Calculated properties

Task: estimate the DFT (LDA) result for a neutral missing N atom (site 2 of 2) in hexagonal BN [P-6m2] (36-atom cell, B-rich growth conditions) (remark: doubtful: it includes the strain energy of another functional's geometry).
Answer: E_f 5.40 eV

Q: What does DFT (PBEsol) give for neutral antisite Na on the Lu sublattice in cubic Na3CaLuSe4 [P-43m] (supercell size: 36 atoms, reference: pure elements)?
A: The E_f is 4.16 eV.